{"compound": "a-InZnO (In:Zn = 5:1)", "system": "O atom (bonded to 3 In; 3.20 Å from the defect) at an O vacancy (charge 0; the missing O was bonded to 4 In; nearest metals In at 2.1 Å, In at 2.2 Å, In at 2.6 Å, In at 2.7 Å and Zn at 3.3 Å)", "method": "r²SCAN", "remark": "not checked against measurements; a learned potential made the glass; the structure isn't a minimum in HSE06; with the core hole its sign may differ", "initial-state O 1s binding-energy shift (relative to its element's mean in the defect-free film) [eV]": 0.31, "initial-state O 1s binding-energy shift (relative to the same atom without the defect) [eV]": 0.14}
{"compound": "a-InGaO (In:Ga = 3:1)", "system": "O atom (bonded to 4 In; 3.60 Å from the defect) at an O vacancy (charge +2; the missing O was bonded to 3 In; nearest metals In at 2.3 Å, In at 2.5 Å, In at 2.6 Å, In at 2.6 Å and Ga at 3.5 Å)", "method": "r²SCAN", "remark": "not checked against measurements; a learned potential made the glass; without the cell's charged background, about 0.2 eV higher per unit of positive charge; with the core hole its sign may differ", "initial-state O 1s binding-energy shift (relative to its element's mean in the defect-free film) [eV]": 0.45, "initial-state O 1s binding-energy shift (relative to the same atom without the defect) [eV]": 0.27}
{"compound": "low-density amorphous structure of InGaZnO4 at 5.53 grams per cubic centimetre", "system": "O atom (bonded to 3 In and 1 Zn; 3.64 Å from the defect) at an O vacancy holding one H (charge +1; as H on metal; the missing O was bonded to 3 In and 1 Zn; nearest metals In at 1.8 Å, In at 2.5 Å, In at 2.8 Å, In at 2.9 Å and Zn at 3.0 Å)", "method": "r²SCAN", "remark": "not checked against measurements; a learned potential made the glass; without the cell's charged background, about 0.2 eV higher per unit of positive charge; with the core hole its sign may differ", "initial-state O 1s binding-energy shift (relative to its element's mean in the defect-free film) [eV]": 0.27, "initial-state O 1s binding-energy shift (relative to the same atom without the defect) [eV]": 0.02}
{"compound": "a-InGaZnO (In:Ga:Zn = 1:1:4)", "system": "O atom (neighbours Zn at 1.92 Å (which has 4 O), Zn at 1.97 Å (4 O), Zn at 1.98 Å (4 O), Zn at 1.99 Å (4 O)), undefected host, quenched structure no. 2", "method": "r²SCAN", "remark": "not checked against measurements; a learned potential made the glass", "initial-state O 1s binding-energy shift (relative to its element's mean in the defect-free film) [eV]": 0.04}
{"compound": "a-InGaZnO (In:Ga:Zn = 4:2:3)", "system": "O atom (bonded to 3 In and 1 Zn; 3.29 Å from the defect) at an O vacancy (charge 0; the missing O was bonded to 3 In and 1 Zn; nearest metals Zn at 1.8 Å, In at 2.1 Å, In at 2.6 Å, In at 2.7 Å and Ga at 3.1 Å)", "method": "r²SCAN", "remark": "not checked against measurements; a learned potential made the glass; with the core hole its sign may differ", "initial-state O 1s binding-energy shift (relative to its element's mean in the defect-free film) [eV]": 0.27, "initial-state O 1s binding-energy shift (relative to the same atom without the defect) [eV]": 0.15}
{"compound": "amorphous In-Ga-Zn oxide (In:Ga:Zn = 3:2:1)", "system": "O atom (bonded to 3 Ga; 1.96 Å from the defect) at interstitial H (charge +1; as a hydroxyl; nearest metals Ga at 2.4 Å, Ga at 2.7 Å, In at 2.8 Å, Ga at 3.1 Å and Ga at 3.4 Å)", "method": "r²SCAN", "remark": "not checked against measurements; a learned potential made the glass; without the cell's charged background, about 0.2 eV higher per unit of positive charge; with the core hole its sign may differ", "initial-state O 1s binding-energy shift (relative to its element's mean in the defect-free film) [eV]": 0.43, "initial-state O 1s binding-energy shift (relative to the same atom without the defect) [eV]": 0.23}
{"compound": "a-GaZnO (Ga:Zn = 1:2)", "system": "O atom (bonded to 2 Ga and 2 Zn; 2.68 Å from the defect) at interstitial H (charge -1; as H on metal; nearest metals Zn at 1.6 Å, Zn at 1.8 Å, Ga at 2.8 Å, Ga at 2.9 Å and Ga at 3.1 Å)", "method": "r²SCAN", "remark": "not checked against measurements; a learned potential made the glass; usually not the lowest form at this charge; without the cell's charged background, about 0.2 eV higher per unit of positive charge; with the core hole its sign may differ", "initial-state O 1s binding-energy shift (relative to its element's mean in the defect-free film) [eV]": 0.03, "initial-state O 1s binding-energy shift (relative to the same atom without the defect) [eV]": -0.23}
{"compound": "a-InGaZnO (In:Ga:Zn = 2:1:2)", "system": "O atom (bonded to 1 In and 2 Zn; to 2 In and 1 Zn without the defect; 2.83 Å from the defect) at an O vacancy holding two H (charge 0; as two H on metals; the missing O was bonded to 1 In, 1 Ga and 2 Zn; nearest metals Zn at 2.0 Å, Zn at 2.0 Å, Ga at 2.5 Å, In at 2.8 Å and Zn at 3.1 Å)", "method": "r²SCAN", "remark": "not checked against measurements; a learned potential made the glass; includes a lasting rearrangement of the glass; with the core hole its sign may differ", "initial-state O 1s binding-energy shift (relative to its element's mean in the defect-free film) [eV]": -0.09, "initial-state O 1s binding-energy shift (relative to the same atom without the defect) [eV]": -0.09}
{"compound": "amorphous In-Zn oxide (In:Zn = 1:3)", "system": "O atom (neighbours Zn at 1.97 Å (which has 4 O), Zn at 2.01 Å (4 O), Zn at 2.01 Å (4 O), Zn at 2.07 Å (4 O); 2.76 Å from the defect) at interstitial H (charge -1; as H on metal; nearest metals Zn at 1.6 Å, Zn at 1.9 Å, In at 2.7 Å, Zn at 2.9 Å and Zn at 2.9 Å)", "method": "r²SCAN", "remark": "not checked against measurements; a learned potential made the glass; usually not the lowest form at this charge; includes a lasting rearrangement of the glass; without the cell's charged background, about 0.2 eV higher per unit of positive charge; with the core hole its sign may differ", "initial-state O 1s binding-energy shift (relative to its element's mean in the defect-free film) [eV]": -0.40, "initial-state O 1s binding-energy shift (relative to the same atom without the defect) [eV]": -0.51}
{"compound": "amorphous In-Ga-Zn oxide (In:Ga:Zn = 1:1:2)", "system": "interstitial H (charge -1; with two electrons trapped on metals)", "method": "r²SCAN", "remark": "not checked against measurements; a learned potential made the glass; without the cell's charged background, about 0.2 eV higher per unit of positive charge; with the core hole its sign may differ; some sites may ionize in a larger cell; some sites aren't minima in HSE06; most sites include a lasting rearrangement of the glass; most sites are probably less stable than at charge +1", "initial-state O 1s binding-energy shift (averaged over the O other than a hydroxyl's within 4 Å of the defect, relative to the same atoms without it, mean over 21 sites) [eV]": -0.04, "initial-state O 1s binding-energy shift (averaged over the O other than a hydroxyl's within 4 Å of the defect, relative to the same atoms without it, lowest of 21 sites) [eV]": -0.26, "initial-state O 1s binding-energy shift (averaged over the O other than a hydroxyl's within 4 Å of the defect, relative to the same atoms without it, highest of 21 sites) [eV]": 0.14}
{"compound": "amorphous In2O3 (a-In2O3)", "system": "O atom (bonded to 4 In; 3.31 Å from the defect) at an O vacancy (charge 0; the missing O was bonded to 4 In; nearest metals In at 1.8 Å, In at 2.0 Å, In at 2.6 Å, In at 3.0 Å and In at 3.7 Å)", "method": "r²SCAN", "remark": "not checked against measurements; a learned potential made the glass; it may ionize in a larger cell; with the core hole its sign may differ", "initial-state O 1s binding-energy shift (relative to its element's mean in the defect-free film) [eV]": 0.28, "initial-state O 1s binding-energy shift (relative to the same atom without the defect) [eV]": 0.03}
{"compound": "amorphous In-Ga-Zn oxide (In:Ga:Zn = 1:3:6)", "system": "O atom (bonded to 1 Ga and 3 Zn; 3.35 Å from the defect) at an O vacancy (charge +2; the missing O was bonded to 1 Ga and 3 Zn; nearest metals Zn at 1.9 Å, Zn at 2.4 Å, Ga at 2.8 Å, Zn at 3.0 Å and Zn at 3.1 Å)", "method": "r²SCAN", "remark": "not checked against measurements; a learned potential made the glass; without the cell's charged background, about 0.2 eV higher per unit of positive charge; with the core hole its sign may differ", "initial-state O 1s binding-energy shift (relative to its element's mean in the defect-free film) [eV]": 0.43, "initial-state O 1s binding-energy shift (relative to the same atom without the defect) [eV]": -0.12}